Compound  Symmetry  Method  Result
KCrF3  Pm-3m  DFT-r2SCAN  net spin moment 0.8 μB per atom
RbTlBr₂  R3̄m, rhombohedral  r²SCAN+rVV10  ρ_calc 4.91 g/cm3; E_hull (compound itself excluded from the hull) 23 meV/atom; cohesive energy (E_coh) 2.98 eV atom⁻¹